{"formula": "electron-impact cracking of CrI2 gas to CrI⁺ + I + 2e⁻", "xc": "B2GP-PLYP-D3(BJ)//ωB97X-D3(BJ)", "remark": "not checked against measurements; includes a large, rough spin-orbit shift", "0 K thermochemical threshold energy [eV]": 10.41}
{"formula": "dissociative (e,2e) reaction of gas-phase Ru(OAc)2 leading to neutral Ru(OAc) and structurally rearranged OAc⁺", "xc": "ωB97M-V//ωB97X-D3(BJ)", "remark": "not checked against measurements", "0 K thermochemical threshold energy [eV]": 12.16}
{"formula": "electron-impact cracking of GaCl2Br gas to GaCl2⁺ + Br + 2e⁻", "xc": "PBE0-D3(BJ)//ωB97X-D3(BJ)", "remark": "not checked against measurements", "0 K thermochemical threshold energy [eV]": 11.69}
{"formula": "gas-phase ion-pair formation e⁻ + Sb(vinyl)Cl2 → Sb(vinyl)Cl⁺ + Cl⁻ + e⁻", "xc": "CCSD(T)//ωB97X-D3(BJ)", "remark": "not checked against measurements", "0 K thermochemical threshold energy [eV]": 7.60}